DFT results

Ti4PdZn [P4/mmm] by r2SCAN -> electrical resistivity along the a axis at 300 K 31 μΩ cm, resistivity ρ_c at T = 300 K 60 μΩ cm
ZnGaPS [R3m, #160] by r2SCAN -> powder d_eff 19.2 pm/V, largest nonlinear optical coefficient d with fundamental and second harmonic polarised in the same direction 28.2 pm/V, Miller coefficient 0.079 pm/V